At the hybrid DFT (HSE06) level, La8TaV7O32 (P1) shows a calculated band gap of 5.2 eV.
According to r²SCAN+rVV10, NbV3C2 (Imma) has a magnetic moment of 0.0 μB per atom.
According to hybrid DFT (HSE06), LaRuSb2 (P4/nmm) has a calculated band gap of 0.0 eV.
According to r²SCAN+rVV10, CsInI2 (P21/c) has a volume of 46 Å³ per atom.